| compound | case | functional | remark | result |
|---|---|---|---|---|
| polar o-HfO2 with 6.25% of the cations replaced by Sc and 1.56% of the O sites left vacant as compensation | (001) film at +2% biaxial strain, one quasi-random Hf30Sc2O63 cell, uniform polarization reversal with oxygen crossing the cation planes, through Pbcm | r2SCAN+rVV10 | - | volume per cation at the transition state 33.04 Å^3; computed E_gap (at the transition state) 3.61 eV |
| wurtzite GaN with Ca on 16.7% of the cation sites and Zr on 16.7% of the cation sites | (0001) film at -2% biaxial strain, one quasi-random Ga32Ca8Zr8N48 cell, uniform polarization reversal through the layered hexagonal structure | r2SCAN+rVV10 | - | volume per cation at the transition state 25.30 Å^3; transition-state c/a ratio 1.643; computed E_gap (at the transition state) 1.89 eV |
| rock salt Al0.67Sc0.33N with Si on 2.08% of the cation sites and C on 2.08% of the anion sites | stress-free, one quasi-random Al31Sc16SiCN47 cell | r2SCAN+rVV10 | - | volume per cation 18.71 Å^3 |
| wurtzite AlN with Li on 12.5% of the cation sites and V on 12.5% of the cation sites | stress-free, one quasi-random Al36Li6V6N48 cell, lowest unconstrained path found for polarization reversal in 48 formula units | r2SCAN+rVV10 | - | volume per cation at the transition state 21.59 Å^3; transition-state c/a ratio 1.594 |
| wurtzite AlN co-doped with Zn (8.33% of cation sites) and Ti (8.33% of cation sites) | (0001) film at +1% biaxial strain, one quasi-random Al40Zn4Ti4N48 cell, lowest unconstrained path found for polarization reversal in 48 formula units | r2SCAN+rVV10 | - | volume per cation at the transition state 21.78 Å^3; transition-state c/a ratio 1.581; computed E_gap (at the transition state) 1.97 eV |
| wurtzite AlN co-doped with Ca (16.7% of cation sites) and Ti (16.7% of cation sites) | (0001) film at -2% biaxial strain, one quasi-random Al32Ca8Ti8N48 cell, lowest unconstrained path found for polarization reversal in 48 formula units | r2SCAN+rVV10 | - | volume per cation at the transition state 23.09 Å^3; transition-state c/a ratio 1.651; computed E_gap (at the transition state) 1.79 eV |
| polar o-ZrO2 with 6.25% of the cations replaced by Er and 1.56% of the O sites left vacant as compensation | (001) film at -2% biaxial strain, one quasi-random Zr30Er2O63 cell, lowest unconstrained path found for polarization reversal in 32 formula units | r2SCAN+rVV10 | 4f levels left out | volume per cation at the transition state 33.29 Å^3; computed E_gap (at the transition state) 4.16 eV |
| non-polar orthorhombic (Pbcn) HfO2 with N on 1.56% of the anion sites and F on 1.56% of the anion sites | stress-free, Hf32O62NF cell | r2SCAN+rVV10 | - | volume per cation 36.50 Å^3 |